Sb₂ScFeO₆ (space group R3m); WC (remark: not the ground state); largest spin moment on one atom 3.695 μB
SbVSe₄ (space group P-6m2), Sn substitutional on vanadium, under +2% of biaxial strain in the (0001) plane (on the ordered crystal's own axes), 1 in 4; rev-vdW-DF2; density of states within about 0.4 eV of the Fermi level 0.601 states/eV per atom; spin polarisation near the Fermi level 7.56 %; largest spin moment on one atom 1.111 μB
MgLu, (11-20) film, about 10 Å thick, with Sc for the outermost Lu; DFT (PBEsol); mean distance to the nearest neighbour 3.143 Å; height between the outermost atoms 8.049 Å; distance from a replaced site to the nearest atom of the rest of the film 3.094 Å
WSiC₂ (space group P6₃mc), neutral missing W atom, 32-atom cell; DFT (PBEsol); density of states within about 0.4 eV of the Fermi level 0.352 states/eV per atom